Computed values

Compound  System  Functional  Remark  Initial-state energy relative to an isolated neutral dangling bond, gas-phase H₂ and a hole at the valence-band maximum of Al₀.₂₅Ga₀.₇₅N [eV]
N dangling bond (backed by two Ga and one Al) near the interface of Si₃N₄ on the polar faces of Al₀.₂₅Ga₀.₇₅N  1.0 Å into the Al0.25Ga0.75N from interface 2, the N face, (000-1), of Al0.25Ga0.75N against Si3N4, total charge +1, reaction: N-H + H on an anion → bare N + H2  HSE  one path at one site in one model; the bonds that change differ from those named; the H2 is bound to the site; the path dips below its start; a lower spin state wasn't relaxed; not checked against measurements  -5.44